Within DFT (r2SCAN), 99Ru Mössbauer spectroscopy of Sc3RuSi3 (No. 12) is found to have a Ru isomer shift relative to Ru metal of -0.19 mm/s, a Ru Mössbauer quadrupole coupling constant e²qQ of -0.25 mm/s, an electric field gradient (EFG) Vzz at ruthenium nuclei of -3.17 ×10²¹ V/m² and a Ru quadrupolar asymmetry parameter ηQ of 0.69. Within DFT (r2SCAN), the 99Ru Mössbauer spectrum of Hf2V3Ru (P63/mmc) is found to have a Ru isomer shift relative to Ru metal of 0.33 mm/s, a Ru Mössbauer quadrupole coupling constant e²qQ of 0.90 mm/s, an electric field gradient (EFG) Vzz at ruthenium nuclei of 11.6 ×10²¹ V/m² and a Ru quadrupolar asymmetry parameter ηQ of 0.00. Within DFT (r2SCAN), the 99Ru Mössbauer spectrum of LaRuAl (Pnma) is found to have a Ru isomer shift relative to Ru metal of -0.05 mm/s, a Ru Mössbauer quadrupole coupling constant e²qQ of -0.61 mm/s, an electric field gradient (EFG) Vzz at ruthenium nuclei of -7.86 ×10²¹ V/m² and a Ru quadrupolar asymmetry parameter ηQ of 0.10. Within DFT (r2SCAN), 99Ru Mössbauer spectroscopy of NbRuAu (No. 63) is found to have a Ru isomer shift relative to Ru metal of -0.06 mm/s, a Ru Mössbauer quadrupole coupling constant e²qQ of 0.37 mm/s, an electric field gradient (EFG) Vzz at ruthenium nuclei of 4.72 ×10²¹ V/m² and a Ru quadrupolar asymmetry parameter ηQ of 0.47.